We ran ωB97M-V//ωB97X-D3(BJ) on the gas-phase reaction IrCl3 + H2O2 → Ir(OOH)Cl2 + HCl and found that its Eckart tunneling factor at the highest transition state (100 °C) is 1, its Eckart tunneling factor at the highest transition state (200 °C) is 1, its Eckart tunneling factor at the highest transition state (300 °C) is 1 and its Eckart tunneling factor at the highest transition state (400 °C) is 1.
We ran DD-PBE0 on HSE06 geometries on Bi on Ge's site next to C on Ge's site in diamond-cubic Ge [Fd-3m] (at the measured lattice, charge 0, spin 1/2, about C3v symmetry, nucleus: Bi with 1 C at 2.56 Å and 3 Ge at 2.71 to 2.72 Å, part of the defect, 2.56 Å from the atom with the most spin) and found that its net spin on the atom (in its Voronoi cell) is 0.064 electrons.